Simulation summary

crystal; space group; functional; volume [Å³ per atom]
cesium barium titanium fluoride (CsBaTiF6); Imma; r2SCAN+U; 19.4
Na2SrPuS4; P2/m; r2SCAN meta-GGA; 24.4
Ce3Ni2Ga2 intermetallic; Pbcm; r2SCAN meta-GGA; 20.9
Tl3CrS3; P21/m; r2SCAN+rVV10; 23.9